Calculated properties

| compound | symmetry | method | remark | ΔH$_{mix}$ from the R$\bar{3}$m end members Sb and Ge [meV per atom] |
|---|---|---|---|---|
| Ge$_5$Sb$_3$ | Pm$\bar{3}$m, No. 221 | DFT-LDA | doubtful: it includes the strain energy of another functional's geometry | 24.42 |